crystal, symmetry, system, theory, remark, result
Cu1 P1 Se1, Pnma, "Ni(Cu), 1 in 8", r2SCAN, -, unit-cell parameter a 11.49 Å; b-axis length 3.685 Å; c-axis length 5.423 Å; ⟨d⟩ from the doped site to its 4 NNs 2.255 Å; ΔV_atom/V_atom -1.035 %
Ga4 La9 (1 0 1) surface, I4/m, 9.3 Å film, optB88-vdW, doubtful: it includes the strain energy of another functional's geometry, surface energy per unit area 0.94 J/m^2
Cs2 Te3, Immm, "Sb(Te) (4-fold site), 1 in 21", r2SCAN, -, substitutional energy 0.45 eV
Cr1 Cu1 In1 S4, Imma, "Fe(Cu), 1 in 4", HSE06, -, "near-Fermi-level density of states (DOS, window half-width ≈ 0.4 eV) 0.136 states/eV per atom; spin polarisation near the Fermi level 83.39 %; net spin magnetisation per cell 15 μB; largest on-site spin moment 3.891 μB"
Hf5 Mo1 N6 (10-10) surface, P-62m, 13.8 Å film, HSE06, -, computed band-gap energy 0.00 eV
Cd2 Mg1 S1 Te2 (0 1 0) surface, Imm2, 13.2 Å film, r2SCAN, -, conduction band minimum below the vacuum level 3.84 eV
D019 Fe3Ge, P63/mmc, "Ni(Fe), 8.33% Ni", r2SCAN, -, "near-Fermi-level density of states (DOS, window half-width ≈ 0.4 eV) 0.567 states/eV per atom; spin polarisation near the Fermi level -27.85 %; net spin magnetisation per cell 28.67 μB; largest on-site spin moment 2.746 μB"
As1 Ge1 Sb1 Zn1, I212121, -, r2SCAN, -, G_VRH 37.08 GPa; Hill Young's modulus EH 92.40 GPa; frequency of the highest optical mode at Γ in the computed cell 250.2 cm^-1; excess enthalpy over a mechanical mixture of I-42d ZnGeAs2 and I-42d ZnGeSb2 31.38 meV/atom; polycrystalline Poisson's ratio ν (Hill average) 0.246; longitudinal wave velocity of the polycrystalline aggregate 4.476 km s⁻¹
InSbSnS, R3m, "(11-20) surface, 9.5 Å film", HISS+SOC, -, ionization potential 5.10 eV
Zr6C2O, Pnnm, "(010) surface, 11.3 Å film", LDA, -, work function Φ 3.24 eV
Co3 Cu1 Ni1, Cm, -, r2SCAN, -, magnetic moment 1.25 Bohr magnetons per atom
Al1 Co3 Sc2 (10-10) surface, P63/mmc, 8.7 Å film, PBEsol, -, work function Φ 3.49 eV